Computed values

Mg2GeS4 in I-42m; vdW-DF-cx (remark: doubtful); hole mass (harmonic mean over directions) 1.646 m_e
Ba2MgS2I2 in I4/mmm; TASK; hole mass (harmonic mean over directions) 0.869 m_e
InGaAl2SbAs3 in Cm, monoclinic; AM05 (remark: doubtful: the gap is so narrow that the bands may be inverted); hole mass (harmonic mean over directions) 0.081 m_e
Sc2InAlN4 in Cmmm, orthorhombic; r2SCAN; hole mass (harmonic mean over directions) 0.348 m_e
KLaSi2O6 in Fm-3m, cubic; r2SCAN (remark: doubtful); hole mass (harmonic mean over directions) 1.000 m_e
Ag3NbS2TeSe in Cm, monoclinic; PBEsol; hole mass (harmonic mean over directions) 0.563 m_e; shear modulus (Hill average) 13.85 GPa; Young's modulus (Hill average) 35.63 GPa; highest zone-centre vibration of the computed cell 387.3 cm⁻¹; energy of mixing from Ag3NbS2Se2 and Ag3NbS2Te2 in the Cmm2 structure -2.531 meV/atom; Poisson's ratio (Hill average) 0.286
KNbTe2 in P-6m2; WC+SOC (remark: doubtful); hole mass (harmonic mean over directions) 0.804 m_e
K2Zn2PAs in P-6m2, hexagonal; r2SCAN; hole mass (harmonic mean over directions) 0.173 m_e
MgHgZn2S4 in R3m, rhombohedral; optB88-vdW; hole mass (harmonic mean over directions) 0.459 m_e
KGeO6I in P312, trigonal; optB88-vdW (remark: doubtful); hole mass (harmonic mean over directions) 5.657 m_e
CaMgBiCl in R-3m; r²SCAN+D4; hole mass (harmonic mean over directions) 0.332 m_e
Cs3RbSr2Ca2As4 in Fmm2, orthorhombic; rev-vdW-DF2; hole mass (harmonic mean over directions) 0.892 m_e; energy of mixing from Rb2SrCaAs2 and Cs2SrCaAs2 in the P-4m2 structure 1.760 meV/atom